With HSE06 hybrid DFT, we obtain for Mg4TiSiO8 (P3m1) a calculated E_gap of 6.31 eV.
Calculations on HNaS (P4/nmm) with DFT-LDA yield a total-energy difference E − E_Pbcm of 33.92 meV per atom.
With DFT (PBE), we obtain for GeMoSi5W2 (I4mm) a density of states N(E) averaged over approximately E_F ± 0.2 eV of 0.099 states/eV per atom.
Calculations on AlB4N4P (R3m) (+1.5% biaxial strain in the (0001) plane, other dimensions held) with MACE-MPA-0 (machine-learned potential) yield an energy relative to the unstrained structure of 6.014 meV per atom and an average in-plane stress (σ_xx + σ_yy)/2 (tensile > 0) of 7.998 GPa.
Calculations on Pb5Si2Sn (Cm) with DFT (PBEsol) yield a density of states N(E) averaged over approximately E_F ± 0.2 eV of 0.255 states/eV per atom.
Calculations on natrite (CNa2O3) with HSE06@PBE yield a calculated smallest valence-to-conduction band gap at the same k-point of 6.106 eV.
With r2SCAN meta-GGA, we obtain for a sheet of ZrSnSe4 (remark: without LO-TO splitting) a highest optical phonon frequency at Γ of 260 cm^-1.
Calculations on GePdPtSi (Pmc21) (on the lattice of PtNiGeSi) with LAK yield a density of states N(E) averaged over approximately E_F ± 0.2 eV of 0.228 states/eV per atom.